Relaxed structures from a DFT study of Be on Sn's site in Zn2SnO4 (P4122)

They can include metastable forms and reference structures, such as a clean host or a free molecule. Learned potentials proposed many of the starting structures, and made any amorphous part.

A periodic cell (BeO64Sn15Zn32, charge -2), relaxed in r2SCAN with forces of up to 0.19 eV/Å left:
112
Lattice="6.133 6.133 -8.6148 6.133 -6.133 -8.6148 -6.133 6.133 -8.6148" pbc="T T T"
Zn 4.735 6.16 -23.693
O 6.059 4.58 -23.633
O 4.555 3.228 -21.628
O 4.557 6.086 -21.59
O 7.718 3.204 -21.453
Zn 6.134 4.776 -21.54
O 2.955 4.608 -19.459
O 6.22 4.603 -19.469
O 2.911 1.545 -19.372
O 6.208 1.571 -19.385
Sn 7.572 3.081 -19.38
O 9.069 1.579 -19.301
Sn 1.539 3.025 -19.265
O 2.925 7.726 -19.3
Zn 4.599 4.575 -18.295
O 7.65 0.106 -17.29
Zn 5.924 1.401 -17.334
O 1.431 3.011 -17.268
O 7.744 2.969 -17.336
O 1.557 6.237 -17.28
O 1.57 9.073 -17.316
O 1.692 0.082 -17.167
O 10.711 0.102 -17.162
Zn 0.155 1.426 -17.168
Sn 9.184 1.461 -17.223
O 4.737 3.028 -17.192
O 4.575 6.233 -17.182
Sn 3.068 7.589 -17.233
O 4.416 0.074 -17.123
Be 3.034 0.792 -16.784
Zn 1.527 4.573 -16.186
Zn 7.639 4.57 -16.147
Zn 1.55 10.708 -16.142
O 3.174 1.502 -15.306
O 9.315 1.591 -15.15
Sn 4.616 3.042 -15.207
O 3.206 7.706 -15.161
Zn 4.796 0.012 -15.073
O -0.089 1.579 -15.085
O 6.051 1.573 -15.136
Sn -1.45 3.085 -15.083
Zn 4.766 6.117 -15.083
Zn -1.396 6.155 -15.074
O -0.068 7.722 -15.129
Sn -1.451 9.218 -15.066
O 9.323 -1.557 -14.994
O -0.087 4.599 -15.004
O 3.175 4.575 -15.012
O 6.044 4.555 -14.999
Zn 1.611 1.557 -14.084
Zn 7.645 1.569 -14.012
Zn 1.557 7.691 -13.997
O 4.518 3.178 -13.075
O 4.56 -2.947 -12.995
O 4.582 -0.078 -12.976
O -1.59 3.22 -13.009
Sn 3.071 4.683 -12.952
O -1.571 6.081 -12.981
O 4.557 6.07 -12.97
Sn 3.077 -1.444 -12.92
Zn 6.15 -1.43 -12.878
Sn 9.187 -1.43 -12.906
O 1.59 -0.048 -12.89
O 7.694 -0.046 -12.872
Zn -0.008 4.771 -12.92
Zn 6.129 4.757 -12.926
O 1.574 6.067 -12.875
O 7.711 -2.905 -12.808
O 1.576 3.198 -12.849
O 7.705 3.208 -12.835
Zn -1.566 1.576 -11.851
Zn 4.581 1.57 -11.893
Zn -1.625 7.707 -11.803
O 2.949 -1.563 -10.856
O -3.193 4.543 -10.857
O 2.94 4.56 -10.863
O 6.227 -1.587 -10.823
Zn 1.398 0.02 -10.781
Zn 7.5 -0.013 -10.762
Sn 1.433 3.083 -10.783
Sn 7.566 3.081 -10.775
O 0.054 4.584 -10.81
O 6.223 4.605 -10.804
Zn 1.397 6.154 -10.773
O 6.22 -4.588 -10.678
O 0.063 1.582 -10.722
O 2.934 1.59 -10.692
O 6.184 1.583 -10.726
Zn -4.599 6.19 -10.654
Zn 4.623 -1.574 -9.695
Zn -1.581 4.646 -9.652
Zn 4.599 4.629 -9.686
O 1.564 0.079 -8.667
O 1.58 2.949 -8.711
O 4.565 0.078 -8.57
Zn 0.002 1.403 -8.614
Zn 6.128 1.401 -8.618
Sn 3.065 1.451 -8.618
O 4.521 -3.179 -8.515
O -1.576 2.947 -8.521
O 4.55 2.953 -8.528
Zn 1.546 4.616 -7.552
O -0.05 1.57 -6.504
O 3.193 1.597 -6.548
O 3.182 -1.561 -6.38
Sn -1.433 3.062 -6.446
O -2.933 4.519 -6.357
O -0.053 4.556 -6.399
Zn 1.557 1.583 -5.323
Sn 3.054 -1.42 -4.31
O 1.553 -0.07 -4.275
Zn -1.497 1.541 -3.187

A periodic cell (BeO64Sn15Zn32), relaxed in r2SCAN with forces of up to 0.26 eV/Å left:
112
Lattice="6.133 6.133 -8.6148 6.133 -6.133 -8.6148 -6.133 6.133 -8.6148" pbc="T T T"
Zn 4.791 6.135 -23.698
O 4.566 3.214 -21.639
O 4.579 6.072 -21.607
Zn 6.135 4.736 -21.525
O 7.721 3.183 -21.435
Zn 4.566 7.684 -20.461
O 2.941 4.592 -19.489
Sn 7.591 3.06 -19.382
O 6.2 4.546 -19.415
O 2.998 1.65 -19.283
O 6.189 1.564 -19.267
O 9.096 1.576 -19.296
O 2.915 7.701 -19.311
Zn 4.571 4.531 -18.298
Be 3.229 1.863 -17.647
O 7.689 0.122 -17.257
O 3.527 0.152 -17.266
O 1.775 2.796 -17.333
O 7.769 2.943 -17.315
O 1.563 6.152 -17.29
O 1.558 9.017 -17.33
O 10.823 0.091 -17.182
Sn 9.274 1.424 -17.244
Zn 0.181 1.469 -17.181
Zn 6.196 1.583 -17.183
O 4.495 2.808 -17.207
O 4.563 6.179 -17.184
Sn 3.052 7.541 -17.239
Zn 1.584 4.474 -16.201
Zn 7.669 4.583 -16.148
Zn 1.586 10.591 -16.095
O 6.012 1.523 -15.193
O 9.356 1.575 -15.176
O 3.203 7.7 -15.166
O 5.958 -1.467 -15.108
Zn 4.498 0.073 -15.077
O -0.017 1.559 -15.138
Sn 4.583 3.021 -15.106
Sn -1.411 3.058 -15.075
O 6.019 4.506 -15.067
Zn -1.35 6.126 -15.089
Zn 4.745 6.105 -15.076
O -0.052 7.702 -15.131
Sn -1.437 9.196 -15.088
O 9.336 -1.566 -15.01
O 3.205 1.577 -14.956
O -0.037 4.554 -15.047
O 3.176 4.576 -14.973
O -0.045 10.69 -15.036
O 3.183 -1.608 -14.934
Zn 7.652 1.545 -14.058
Zn 1.566 7.67 -13.995
Zn 1.581 1.561 -13.944
O 4.587 -2.936 -12.992
Zn 6.132 -1.356 -12.952
O -1.568 3.199 -13.017
O 4.563 3.25 -12.983
O -1.568 6.063 -12.985
O 4.569 6.081 -12.969
O 7.7 -2.914 -12.86
Sn 3.077 -1.452 -12.873
Sn 9.199 -1.428 -12.937
O 4.566 -0.08 -12.918
O 7.695 -0.057 -12.904
O 7.692 3.187 -12.876
Sn 3.061 4.709 -12.891
Zn 6.124 4.743 -12.932
Zn -0.005 4.762 -12.913
O 1.557 -0.09 -12.825
O 1.53 3.25 -12.781
O 1.554 6.081 -12.826
Zn 4.54 1.582 -11.863
Zn -1.557 7.691 -11.844
O -3.215 4.521 -10.92
Sn 7.627 -3.075 -10.768
O 2.943 -1.587 -10.817
O 6.221 -1.597 -10.808
Zn 1.355 0.01 -10.756
Zn 7.499 -0.007 -10.784
Sn 7.551 3.054 -10.796
O 2.915 4.583 -10.81
O 6.248 4.612 -10.793
O 6.268 -4.605 -10.664
O 0.039 1.585 -10.695
O 2.897 1.604 -10.678
O 6.175 1.559 -10.733
Sn 1.397 3.105 -10.723
O -0.006 4.609 -10.725
Zn 1.364 6.137 -10.728
Zn 4.604 -1.556 -9.682
Zn -1.687 4.586 -9.688
Zn 4.612 4.587 -9.69
O 1.563 0.072 -8.661
O 1.559 2.944 -8.667
O -4.091 5.977 -8.691
O 4.562 0.071 -8.568
Zn -0.013 1.375 -8.61
Zn 6.137 1.361 -8.622
Sn 3.063 1.452 -8.617
O 4.619 -3.208 -8.529
O 4.554 2.936 -8.535
O -1.628 2.953 -8.521
Zn 1.515 4.617 -7.526
O -0.073 1.57 -6.522
O 3.209 1.575 -6.549
Sn -1.447 3.071 -6.45
O 3.215 -1.584 -6.409
Zn 1.559 1.563 -5.397
Sn 3.058 -1.456 -4.355
O 1.57 -0.067 -4.285
Zn -1.491 1.55 -3.206
Zn 1.533 0.035 -2.152

A periodic cell (BeO64Sn15Zn32, charge +2), relaxed in r2SCAN with forces of up to 0.42 eV/Å left:
112
Lattice="6.133 6.133 -8.6148 6.133 -6.133 -8.6148 -6.133 6.133 -8.6148" pbc="T T T"
Zn 4.687 6.107 -23.696
O 4.543 3.189 -21.618
O 4.553 6.065 -21.596
O 7.74 3.202 -21.484
Zn 6.108 4.732 -21.513
Zn 4.56 7.679 -20.452
O 6.216 4.542 -19.454
O 6.215 1.542 -19.366
Sn 1.553 3.023 -19.356
Sn 7.592 3.041 -19.405
O 2.953 4.543 -19.449
O 9.094 1.556 -19.307
O 2.904 7.713 -19.311
O 2.992 1.538 -19.159
Zn 4.619 4.558 -18.311
Be 3.705 1.515 -17.723
Zn 6.149 1.351 -17.259
O 7.688 2.901 -17.335
O 1.571 6.188 -17.291
Sn 3.095 7.546 -17.253
O 1.575 9.02 -17.317
O 10.706 0.065 -17.183
O 4.435 0.189 -17.235
Sn 9.16 1.414 -17.232
O 4.526 2.856 -17.249
O 4.583 6.177 -17.183
O 1.516 2.909 -17.116
O 2.33 1.627 -16.619
Zn 7.692 4.569 -16.197
Zn 1.531 4.711 -16.032
Zn 1.55 10.212 -15.824
O 2.813 1.779 -15.31
Zn 4.766 -0.062 -15.224
O -0.141 1.538 -15.18
O 5.982 1.543 -15.161
O 9.272 1.564 -15.164
Sn 4.68 3.099 -15.22
O 3.191 7.725 -15.172
Sn -1.506 3.063 -15.071
O 6.072 4.553 -15.072
Zn -1.4 6.129 -15.078
Zn 4.771 6.133 -15.07
O -0.051 7.71 -15.128
Sn -1.478 9.171 -15.071
O 3.221 -1.579 -15.006
O 9.324 -1.587 -14.991
O -0.105 4.549 -15.004
O 3.218 4.59 -15.019
O -0.089 10.682 -15.014
Zn 7.62 1.539 -13.996
Zn 1.56 7.649 -13.975
Zn 1.307 1.542 -13.872
O 4.568 -0.058 -13.065
O 4.508 3.141 -13.127
O 4.59 -2.944 -13
O -1.611 3.185 -13.006
Zn 6.135 4.712 -12.961
O 4.59 6.038 -12.963
O -1.587 6.055 -12.98
Sn 3.093 -1.435 -12.919
Zn 6.131 -1.422 -12.916
Sn 9.191 -1.444 -12.921
O 1.556 -0.093 -12.88
O 7.67 -0.09 -12.862
Zn -0.022 4.745 -12.9
Sn 3.077 4.659 -12.933
O 1.577 6.033 -12.884
O 7.736 -2.972 -12.803
O 1.538 3.202 -12.837
O 7.673 3.205 -12.839
Zn 4.561 1.543 -11.895
Zn -1.54 7.669 -11.871
O 2.949 -1.59 -10.867
O 2.934 4.529 -10.868
O 6.252 -1.656 -10.752
Zn 1.381 -0.014 -10.774
Zn 7.481 -0.012 -10.771
Sn 1.415 3.062 -10.764
Sn 7.543 3.07 -10.769
O -3.251 4.596 -10.837
O 0.038 4.565 -10.806
O 6.229 4.623 -10.778
Zn 1.389 6.108 -10.79
O 0.055 1.548 -10.73
O 2.925 1.568 -10.713
O 6.17 1.565 -10.731
O 6.296 -4.614 -10.613
Zn 4.576 -1.559 -9.697
Zn -1.583 4.638 -9.658
Zn 4.572 4.564 -9.697
O 1.579 0.051 -8.695
O 1.578 2.902 -8.706
O 1.551 6.158 -8.678
Zn 5.981 -4.633 -8.639
O 4.577 0.049 -8.567
Zn 0.012 1.363 -8.626
Sn 3.078 1.423 -8.644
Zn 6.125 1.363 -8.622
O 4.505 -3.199 -8.529
O -1.588 2.941 -8.533
O 4.556 2.924 -8.529
Zn 1.563 4.535 -7.554
O 3.2 1.55 -6.562
O -0.048 1.542 -6.524
Sn -1.411 3.032 -6.462
O 3.172 -1.582 -6.384
O -0.059 4.548 -6.43
Zn 1.569 1.553 -5.41
Sn 3.052 -1.456 -4.319
O 1.562 -0.067 -4.287
Zn -1.514 1.527 -3.22
Zn 1.471 0.029 -2.272

A periodic cell (BeO64Sn15Zn32, charge -1, atomic moments summing to 0.9 μB), relaxed in r2SCAN with forces of up to 0.19 eV/Å left:
112
Lattice="6.133 6.133 -8.6148 6.133 -6.133 -8.6148 -6.133 6.133 -8.6148" pbc="T T T"
Zn 4.733 6.155 -23.687
O 6.058 4.58 -23.631
O 4.546 3.219 -21.625
O 4.559 6.085 -21.59
O 7.718 3.201 -21.452
Zn 6.136 4.773 -21.539
O 2.953 4.583 -19.456
O 6.219 4.598 -19.469
O 6.196 1.571 -19.369
Sn 7.571 3.081 -19.382
O 9.071 1.58 -19.304
Sn 1.516 3.048 -19.294
O 2.923 7.721 -19.299
Zn 4.61 4.581 -18.296
O 7.646 0.108 -17.289
Zn 5.94 1.407 -17.318
O 1.466 2.977 -17.273
O 7.734 2.961 -17.333
O 1.557 6.22 -17.285
O 1.572 9.065 -17.317
O 1.687 0.081 -17.174
O 10.722 0.11 -17.171
Zn 0.134 1.409 -17.168
Sn 9.183 1.462 -17.228
O 4.707 3.015 -17.199
O 4.577 6.224 -17.178
Sn 3.068 7.577 -17.231
O 4.411 0.08 -17.127
Be 3.029 0.774 -16.754
Zn 1.529 4.57 -16.176
Zn 7.643 4.575 -16.153
Zn 1.543 10.696 -16.141
O 3.168 1.491 -15.295
O 9.319 1.589 -15.156
Sn 4.618 3.034 -15.204
O 3.209 7.7 -15.159
Zn 4.793 0.007 -15.065
O -0.082 1.58 -15.101
O 6.052 1.568 -15.146
Sn -1.452 3.086 -15.077
Zn 4.768 6.118 -15.083
Zn -1.396 6.153 -15.076
O -0.067 7.717 -15.129
Sn -1.448 9.214 -15.07
O 6.076 -1.572 -15.016
O 9.326 -1.556 -14.996
O -0.083 4.593 -15.012
O 3.174 4.559 -15.012
O 6.044 4.55 -15.004
Zn 1.601 1.555 -14.063
Zn 7.648 1.564 -14.014
Zn 1.558 7.69 -14.001
O 4.529 3.183 -13.076
O 4.566 -2.946 -12.992
O 4.584 -0.076 -12.979
O -1.587 3.217 -13.007
O -1.574 6.082 -12.98
O 4.568 6.067 -12.97
Sn 3.074 -1.444 -12.92
Zn 6.147 -1.429 -12.882
Sn 9.189 -1.425 -12.911
O 1.588 -0.052 -12.887
O 7.692 -0.051 -12.868
Sn 3.071 4.688 -12.943
Zn 6.131 4.736 -12.934
Zn -0.005 4.769 -12.922
O 1.573 6.069 -12.874
O 7.711 -2.913 -12.805
O 1.578 3.202 -12.848
O 7.704 3.207 -12.836
Zn 4.575 1.57 -11.886
Zn -1.561 1.572 -11.845
Zn -1.605 7.697 -11.817
O 2.946 -1.566 -10.857
O -3.191 4.549 -10.854
O 2.942 4.562 -10.86
O 6.218 -1.586 -10.811
Zn 1.396 0.021 -10.779
Zn 7.496 -0.004 -10.766
Sn 1.434 3.085 -10.78
Sn 7.567 3.077 -10.774
O 0.054 4.588 -10.81
O 6.232 4.619 -10.802
Zn 1.396 6.152 -10.775
O -3.235 7.666 -10.769
O 6.233 -4.59 -10.664
O 0.064 1.583 -10.721
O 2.933 1.592 -10.692
O 6.18 1.587 -10.726
Zn -4.613 6.164 -10.654
Zn 4.6 -1.563 -9.689
Zn 4.596 4.619 -9.685
Zn -1.572 4.635 -9.646
O 1.564 0.078 -8.668
O 1.58 2.95 -8.71
O 4.563 0.078 -8.566
Zn 0.002 1.402 -8.617
Zn 6.128 1.396 -8.616
Sn 3.063 1.452 -8.619
O 4.538 -3.184 -8.517
O -1.58 2.941 -8.519
O 4.55 2.952 -8.529
Zn 1.545 4.611 -7.553
O -0.052 1.569 -6.506
O 3.191 1.595 -6.545
O 3.181 -1.563 -6.378
Sn -1.433 3.059 -6.448
O -2.935 4.519 -6.36
Zn 1.551 1.577 -5.34
Sn 3.057 -1.428 -4.31
O 1.557 -0.062 -4.248
Zn -1.502 1.538 -3.191

A periodic cell (BeO64Sn15Zn32, charge +1, atomic moments summing to 0.9 μB), relaxed in r2SCAN with forces of up to 0.50 eV/Å left:
112
Lattice="6.133 6.133 -8.6148 6.133 -6.133 -8.6148 -6.133 6.133 -8.6148" pbc="T T T"
Zn 4.783 6.132 -23.712
O 4.547 3.205 -21.628
O 4.581 6.064 -21.624
Zn 6.129 4.725 -21.527
O 7.72 3.18 -21.443
Zn 4.588 7.656 -20.496
O 2.933 4.598 -19.5
Sn 7.584 3.05 -19.385
O 6.193 4.54 -19.426
O 6.183 1.551 -19.27
O 9.093 1.571 -19.302
O 2.957 7.743 -19.305
O 2.961 1.648 -19.249
Zn 4.57 4.545 -18.315
Be 3.115 2.04 -17.628
O 7.685 0.112 -17.28
O 1.722 2.888 -17.347
O 7.75 2.942 -17.316
O 1.555 6.165 -17.309
O 1.59 9.027 -17.322
O 10.8 0.096 -17.183
Sn 9.258 1.433 -17.241
Zn 0.136 1.481 -17.2
Zn 6.187 1.565 -17.211
O 4.463 2.821 -17.203
O 4.571 6.164 -17.182
Sn 3.058 7.515 -17.229
O 3.067 0.499 -16.972
Zn 1.563 4.524 -16.193
Zn 1.574 10.528 -16.049
O 6.028 1.542 -15.21
O 9.346 1.578 -15.17
O 3.209 7.705 -15.165
O 5.985 -1.48 -15.108
O -0.025 1.568 -15.142
Sn 4.611 3.045 -15.124
Sn -1.422 3.06 -15.079
O 6.041 4.517 -15.07
Zn -1.353 6.133 -15.085
Zn 4.774 6.12 -15.076
O -0.048 7.704 -15.131
Sn -1.443 9.192 -15.078
O 3.209 -1.588 -14.956
O -0.045 4.558 -15.037
O 3.187 4.569 -14.997
O -0.057 10.685 -15.02
Zn 4.639 0.068 -14.937
O 3.255 1.53 -14.925
Zn 1.563 1.534 -13.965
Zn 7.665 1.567 -14.043
Zn 1.565 7.669 -13.995
O 4.583 -2.936 -13.003
Sn 9.196 -1.422 -12.953
O -1.573 3.207 -13.005
O 4.587 3.23 -13.01
O -1.557 6.068 -12.971
O 4.591 6.076 -12.98
O 7.692 -2.907 -12.866
Sn 3.076 -1.458 -12.877
Zn 6.142 -1.38 -12.935
O 4.58 -0.09 -12.887
O 7.693 -0.046 -12.906
O 7.709 3.21 -12.853
Sn 3.087 4.702 -12.918
Zn 6.138 4.736 -12.938
Zn 0.027 4.762 -12.949
O 1.56 -0.096 -12.837
O 1.584 3.217 -12.827
O 1.581 6.073 -12.844
Zn 4.574 1.587 -11.852
Zn -1.575 7.692 -11.822
O -3.191 4.57 -10.876
Sn 7.587 -3.044 -10.785
O 2.929 -1.594 -10.826
O 6.2 -1.568 -10.819
Zn 1.36 -0.007 -10.76
Zn 7.499 0.009 -10.804
Sn 1.484 3.063 -10.771
Sn 7.565 3.074 -10.777
O 0.09 4.567 -10.818
O 2.961 4.567 -10.838
O 6.275 4.637 -10.781
Zn 1.404 6.141 -10.752
O 6.249 -4.58 -10.679
O 0.053 1.599 -10.714
O 2.935 1.567 -10.686
O 6.198 1.579 -10.723
Zn -1.547 4.115 -9.999
Zn 4.584 -1.549 -9.687
Zn 4.627 4.593 -9.682
O 1.566 0.069 -8.674
O 1.581 2.938 -8.703
O 4.568 0.065 -8.562
Zn 0.002 1.363 -8.616
Sn 3.071 1.441 -8.616
Zn 6.133 1.366 -8.619
O -4.349 6.097 -8.563
O 4.601 -3.197 -8.532
O -1.592 2.894 -8.531
O 4.566 2.931 -8.534
Zn 1.536 4.604 -7.558
Zn 1.554 -1.545 -7.543
O -0.058 1.578 -6.527
O 3.21 1.569 -6.549
Sn -1.436 3.068 -6.457
O 3.216 -1.579 -6.402
O 3.199 4.56 -6.405
Zn 1.564 1.571 -5.403
Sn 3.067 -1.434 -4.354
O 1.576 -0.057 -4.283
Zn -1.503 1.548 -3.219
Zn 1.503 0.077 -2.21

A periodic cell (BeO64Sn15Zn32, charge -1, atomic moments summing to 0.9 μB), relaxed in r2SCAN with forces of up to 0.32 eV/Å left:
112
Lattice="6.133 6.133 -8.6148 6.133 -6.133 -8.6148 -6.133 6.133 -8.6148" pbc="T T T"
Zn 4.726 6.15 -23.693
O 6.06 4.579 -23.648
O 4.537 3.193 -21.612
Zn 6.144 4.785 -21.562
O 4.555 6.072 -21.595
O 7.719 3.215 -21.473
Sn 3.06 4.69 -21.517
O 6.229 4.602 -19.488
O 6.22 1.574 -19.375
Sn 7.586 3.085 -19.407
O 2.956 4.575 -19.448
O 9.082 1.587 -19.317
Sn 1.517 3.041 -19.256
O 2.919 7.711 -19.312
O 2.957 1.513 -19.073
Zn 4.625 4.599 -18.317
Be 3.072 0.895 -17.378
O 1.69 0.082 -17.274
O 7.672 0.102 -17.302
Zn 6 1.405 -17.308
O 1.42 3.015 -17.252
O 7.732 2.958 -17.348
O 1.554 6.234 -17.291
O 1.57 9.075 -17.331
O 4.449 0.084 -17.25
O 10.731 0.103 -17.178
Zn 0.15 1.409 -17.163
Sn 9.204 1.46 -17.242
O 4.708 3.007 -17.234
O 4.577 6.234 -17.194
Sn 3.063 7.588 -17.238
Zn 1.511 4.597 -16.168
Zn 7.656 4.581 -16.171
O 3.194 1.528 -15.362
Zn 4.651 0.028 -15.184
O 6.037 1.556 -15.182
O 9.318 1.588 -15.165
Sn 4.61 3.042 -15.217
O 3.21 7.716 -15.17
O -0.08 1.571 -15.105
Sn -1.445 3.083 -15.082
Zn 4.771 6.133 -15.097
Zn -1.405 6.156 -15.068
O -0.068 7.712 -15.13
Sn -1.447 9.207 -15.067
O 9.315 -1.575 -14.988
O 6.044 -1.528 -15.048
O -0.095 4.604 -14.995
O 3.18 4.584 -15.034
O 6.043 4.551 -15.039
Zn 1.645 1.56 -14.126
Zn 7.632 1.546 -14.037
Zn 1.56 7.699 -14.009
O 4.535 3.19 -13.09
O 4.569 -2.927 -13.017
O 4.57 -0.059 -13.027
O -1.593 3.211 -13.013
Sn 3.075 4.696 -12.964
Zn 6.119 4.721 -12.966
O 4.571 6.077 -12.99
Sn 3.075 -1.434 -12.94
Zn 6.136 -1.404 -12.912
O 7.692 -0.066 -12.88
O 1.593 -0.034 -12.916
O 1.596 3.2 -12.872
O 7.695 3.2 -12.854
Zn -0.009 4.783 -12.924
O -1.596 6.096 -12.949
O 1.577 6.075 -12.885
O 7.74 -2.952 -12.768
Zn -1.561 1.562 -11.859
Zn 4.575 1.566 -11.912
Zn -1.636 7.688 -11.737
O 2.954 -1.556 -10.872
O -3.206 4.526 -10.874
O 2.944 4.566 -10.879
O 6.219 -1.582 -10.838
Zn 1.405 0.024 -10.802
Zn 7.493 -0.007 -10.771
Sn 1.446 3.076 -10.805
Sn 7.554 3.066 -10.785
O 0.068 4.576 -10.84
O 6.2 4.59 -10.83
Zn 1.403 6.147 -10.786
O 6.227 -4.572 -10.694
O 0.068 1.58 -10.739
O 2.941 1.59 -10.705
O 6.172 1.576 -10.739
Zn 4.612 -1.559 -9.698
Zn -1.561 4.598 -9.7
Zn 4.583 4.612 -9.688
O 1.566 0.082 -8.685
O 1.579 2.953 -8.727
O 4.562 0.08 -8.572
Zn 0.006 1.408 -8.633
Zn 6.124 1.405 -8.62
Sn 3.064 1.458 -8.628
O 4.528 -3.175 -8.52
O -1.573 2.942 -8.539
O 4.548 2.95 -8.528
Zn -4.58 4.612 -7.569
Zn 1.537 4.611 -7.561
O -0.046 1.588 -6.516
O 3.189 1.585 -6.55
Sn -1.436 3.074 -6.467
O 3.179 -1.56 -6.383
O -2.941 4.538 -6.39
Zn 1.551 1.569 -5.344
Sn 3.054 -1.432 -4.318
O 1.554 -0.062 -4.233
Zn -1.498 1.557 -3.218
Zn 1.431 0.016 -2.103

A periodic cell (BeO64Sn15Zn32, charge -2), relaxed in r2SCAN with forces of up to 0.23 eV/Å left:
112
Lattice="6.133 6.133 -8.6148 6.133 -6.133 -8.6148 -6.133 6.133 -8.6148" pbc="T T T"
Zn 4.736 6.146 -23.69
O 6.075 4.572 -23.641
O 4.552 3.191 -21.601
O 4.559 6.064 -21.587
O 7.727 3.211 -21.456
Sn 3.059 4.684 -21.514
Zn 6.142 4.774 -21.54
Zn 4.573 7.684 -20.465
O 6.22 4.596 -19.467
O 6.219 1.571 -19.377
Sn 7.578 3.082 -19.38
O 2.955 4.567 -19.444
O 9.077 1.585 -19.307
Sn 1.506 3.036 -19.251
O 2.928 7.704 -19.3
O 2.949 1.507 -19.124
Zn 4.61 4.569 -18.277
Be 3.09 0.804 -17.599
O 1.701 0.066 -17.311
O 4.449 0.074 -17.275
O 7.683 0.089 -17.295
Zn 5.98 1.415 -17.294
O 1.388 3.029 -17.264
O 7.756 2.956 -17.33
O 1.556 6.224 -17.276
O 1.573 9.072 -17.317
O 10.743 0.09 -17.166
Sn 9.212 1.445 -17.233
O 4.734 3.014 -17.19
O 4.577 6.229 -17.181
Sn 3.064 7.576 -17.227
Zn 0.197 1.409 -17.125
Zn 1.534 4.573 -16.161
Zn 7.64 4.554 -16.149
Zn 4.608 0.049 -15.181
O 3.216 1.545 -15.167
O 6.043 1.544 -15.162
O 9.329 1.576 -15.156
Sn 4.605 3.023 -15.197
O 3.207 7.724 -15.159
O -0.077 1.564 -15.071
Sn -1.441 3.076 -15.077
Zn -1.403 6.144 -15.06
Zn 4.766 6.116 -15.085
O -0.065 7.705 -15.121
Sn -1.435 9.207 -15.06
O 9.326 -1.583 -14.982
O 6.046 -1.537 -15.033
O 6.042 4.545 -15.012
O -0.089 4.597 -14.983
O 3.184 4.598 -15.005
Zn 1.639 1.566 -14.069
Zn 7.63 1.54 -14.043
Zn 1.563 7.698 -13.997
O 4.562 -2.933 -13.005
O 4.578 -0.068 -12.973
O -1.592 3.202 -13.002
O 4.545 3.211 -13.043
Zn 6.118 4.708 -12.958
O 4.574 6.085 -12.975
Sn 3.079 -1.42 -12.919
Zn 6.135 -1.383 -12.914
O 7.703 -0.063 -12.872
O 1.577 -0.046 -12.877
O 7.703 3.182 -12.852
Sn 3.079 4.705 -12.938
Zn -0.005 4.778 -12.918
O -1.593 6.088 -12.947
O 1.574 6.082 -12.869
O 7.746 -2.963 -12.768
O 1.58 3.22 -12.844
Zn 4.575 1.571 -11.906
Zn -1.626 7.682 -11.743
O 2.949 -1.567 -10.851
O -3.207 4.513 -10.866
O 2.939 4.566 -10.852
O 6.219 -1.582 -10.845
Zn 1.397 0.017 -10.778
Zn 7.5 -0.022 -10.759
Sn 1.444 3.078 -10.782
Sn 7.557 3.052 -10.781
O 0.067 4.571 -10.831
O 6.186 4.552 -10.831
Zn 1.394 6.151 -10.765
O 6.215 -4.571 -10.702
O 0.064 1.581 -10.721
O 2.935 1.591 -10.683
O 6.179 1.561 -10.725
Zn 4.624 -1.571 -9.698
Zn -1.555 4.579 -9.703
Zn 4.586 4.609 -9.68
O 1.563 0.07 -8.665
O 1.582 2.947 -8.703
O 4.566 0.067 -8.559
Zn 0.003 1.398 -8.617
Sn 3.066 1.438 -8.611
Zn 6.127 1.391 -8.615
O 4.525 -3.175 -8.512
O -1.573 2.938 -8.535
O 4.552 2.942 -8.523
Zn -4.559 4.627 -7.567
Zn 1.53 4.618 -7.541
O -0.049 1.576 -6.506
O 3.2 1.584 -6.54
Sn -1.426 3.075 -6.457
O 3.184 -1.568 -6.371
O -2.942 4.532 -6.374
Zn 1.551 1.564 -5.338
Sn 3.051 -1.437 -4.305
O 1.548 -0.072 -4.244
Zn -1.51 1.562 -3.21
Zn 1.355 0.003 -2.127
